Simulation summary

Within HISS+SOC, the (110) surface of LaInPo2 (Amm2) (9.7 Å film) is found to have an EA of 3.12 eV.
Zn2PdBa (11-20) (R3m) (t_film = 4.4 Å) was studied in r2SCAN+SOC, where its work function equals 2.41 eV.
Within HSE06, a neutral missing Cl atom (site 1 of 2) in CoZr6Cl15 (Im-3m) (44-site supercell) is found to have a calculated widest gap in the density of states around E_F of 1.101 eV, a total spin magnetic moment of the cell of 1 μ_B and a highest spin moment of any atom of 0.741 μ_B.
Within HSE06, Pb3MgS3Se (0 1 0) (Cm) (t_film = 6.1 Å) is found to have an ionisation energy of 5.00 eV.
The (110) surface of SrCaAuAl (Amm2) (10.9 Å film) was studied in r2SCAN, where its density of electronic states g(E) within roughly 0.2 eV on either side of the Fermi level equals 0.745 states/eV per atom.
Neutral antisite Sr on the Mg sublattice in In9Mg2Sr (P4/mmm) (24-site supercell) was studied in HSE06, where its density of electronic states g(E) within roughly 0.4 eV on either side of the Fermi level equals 0.386 states/eV per atom.
SnMg7 (I4/mmm) was studied in r2SCAN, where its length of lattice vector a equals 4.470 Å, its cell length c equals 18.02 Å, its density equals 2.664 g/cm3, its average nearest-neighbor distance equals 3.157 Å and its minimum interatomic distance equals 3.155 Å.
Within HSE06, GaPdNb (1 1 0) (I4mm) (t_film = 8.2 Å) is found to have a density of electronic states g(E) within roughly 0.2 eV on either side of the Fermi level of 0.498 states/eV per atom.
A neutral missing Pd atom in Zn3PdBa4 (Pmm2) (32-site supercell) was studied in HISS, where its density of electronic states g(E) within roughly 0.4 eV on either side of the Fermi level equals 0.734 states/eV per atom.
Within r2SCAN, neutral antisite In on the Mg sublattice in BiInMg (F-43m) (24-site supercell) is found to have an average nearest-neighbor outward relaxation at the defect site of 0.057 Å and a maximum host-atom displacement of 0.059 Å.
Within optB88-vdW, VCsP2S7 (C2) is found to have a highest spin moment of any atom of 1.811 μ_B.
Within LDA, a neutral Nb vacancy (site 4 of 4) in TiNb4TaC6 (P1) (36-atom cell, from the pure elements) (remark: doubtful: it includes the strain energy of another functional's geometry) is found to have a formation energy of 5.81 eV.
The (100) surface of Cr2As (P4/nmm) (8.7 Å film) was studied in PBEsol (remark: doubtful), where its specific surface energy equals 2.06 J m⁻².
Zn5Au6Mg (0 0 1) (Immm) (t_film = 6.6 Å) was studied in HSE06 (remark: doubtful: it includes the strain energy of another functional's geometry), where its specific surface energy equals 0.88 J m⁻².
AuZr3Hf3Sb2 (10-10) (P-62m) (t_film = 20.0 Å) was studied in r2SCAN+SOC, where its density of electronic states g(E) within roughly 0.2 eV on either side of the Fermi level equals 0.810 states/eV per atom.
InZr2Mg (P4/mmm) was studied in r2SCAN, where its density of electronic states g(E) within roughly 0.4 eV on either side of the Fermi level equals 0.778 states/eV per atom.
Within HSE06, Mg6PSe5 (Cm) (two solute atoms near each other) (remark: doubtful: it includes the strain energy of another functional's geometry) is found to have a pair interaction energy (negative = attractive) of -1.950 eV.
Se-site As in PtZrS2Se2 (P-3m1) (on 1 of 8 sublattice sites) was studied in SevenNet-0 (machine-learned potential) (remark: doubtful: it includes the strain energy of another functional's geometry), where its energy of substitution equals 0.42 eV.
Within r2SCAN+rVV10, a 2D sheet of MnCaCl4 (P2/m) (1L nanosheet) is found to have an energy of cleavage of 0.17 J m⁻².
In4TeSe2S (P2/m) was studied in HSE06+D3, where its atomic volume equals 31.0 A^3/atom.
Within PET-OMat-S (machine-learned potential), Hg3STe2 (I-4m2) is found to have a frequency of the lowest Γ-point optical mode (negative values denote imaginary frequencies) of 16.44 cm^-1.
CoNiZnGe (F-43m) was studied in r2SCAN+rVV10, where its formation energy equals -0.15 eV/atom.
AuO (0 0 1) (C2/c) (t_film = 7.7 Å) was studied in HSE06, where its density of electronic states g(E) within roughly 0.2 eV on either side of the Fermi level equals 0.357 states/eV per atom.
AlAuTa (P4/nmm) was studied in r2SCAN, where its atomic volume equals 17.1 A^3/atom.